Computed values

HSE predicts that a (10-10)-oriented indium antimony telluride surface (space group P-3m1) (d_slab = 7.5 Å) has a calculated band gap of 0.63 eV.
r²SCAN predicts that a (11-20)-oriented Co1 Ga4 Ru2 Sc1 surface (space group R-3m) (d_slab = 6.4 Å) has a calculated band gap of 0.00 eV.
HSE gives Co1 Cu1 Ti6 (space group I4/mmm) a calculated band gap of 0.00 eV.
DFT-LDA gives Ti3Re8Al (space group P3m1) a calculated band gap of 0.00 eV.